Computed values

When the (111) surface of cubic NiAg<sub>3</sub> in Pm-3m, cubic (6.8 Å thick film) is calculated with DFT (PBE) (remark: doubtful: it includes the strain energy of another functional's geometry), the surface energy is 0.89 J/m².

We ran revPBE+D3(BJ) on the (10-10) surface of rhombohedral MgZnSe<sub>2</sub> in R-3m, rhombohedral (6.6 Å thick film) (remark: doubtful: it includes the strain energy of another functional's geometry) and found that its surface energy is 0.97 J/m².

When PtCuSn2 in P-3m1 is calculated with MACE-MPA-0 (machine-learned potential), the cell volume per atom is 20.3 Å³/atom.

We ran DFT-LDA on Li3GaAl2O6 in C2/m and found that its computed electronic band gap is 5.13 eV.

We ran MS2 on omega-tungsten diboride and found that its electronic DOS in a window of about ±0.4 eV centered on the Fermi energy is 0.280 states/eV per atom.

We ran PBE+D3(BJ) on a substitutional lanthanum impurity at the hafnium site (site 2 of 2) in monoclinic Hf<sub>2</sub>ZrTaSe<sub>8</sub> in P2/m, monoclinic (1-in-4 replacement) and found that its electronic DOS in a window of about ±0.4 eV centered on the Fermi energy is 0.346 states/eV per atom.

We ran WC on orthorhombic Ta<sub>2</sub>CuPtAl<sub>4</sub> in Cmmm, orthorhombic (remark: doubtful: it includes the strain energy of another functional's geometry) and found that its formation energy referenced to the I4/mmm phases of TaCuAl<sub>2</sub> and TaPtAl<sub>2</sub> is 30.30 meV per atom.

When the (11-20) surface of rhombohedral MgZnO<sub>2</sub> in R3m, rhombohedral (9.7 Å thick film) is calculated with DFT (PBEsol), the electron affinity is 3.69 eV.

When a neutral cadmium vacancy defect in rhombohedral CdZnTe<sub>2</sub> in R3m, rhombohedral (28-atom host supercell) is calculated with HSEsol (remark: doubtful), the total spin moment per cell is 2 Bohr magnetons.

When a neutral tellurium antisite on the selenium site in hexagonal TaNbSe<sub>2</sub>Te<sub>2</sub> in P-6m2, hexagonal (24-atom host supercell) is calculated with DFT (PBEsol) (remark: doubtful), the electronic DOS in a window of about ±0.4 eV centered on the Fermi energy is 0.749 states/eV per atom.

We ran DFT (PBE) on a substitutional strontium impurity at the sodium site (14-fold site) in monoclinic NaLiC<sub>2</sub> in C2, monoclinic (1-in-6 replacement) and found that its lattice parameter a is 6.495 Å, its unit cell dimension b is 6.334 Å, its unit cell dimension c is 9.578 Å, its average of the 14 shortest interatomic distances from the doping site is 3.024 Å and its volume change per atom is 1.954 %.

We ran DFT (PBEsol) on YIn2AlO6 in R3 and found that its cell volume per atom is 12.0 Å³/atom.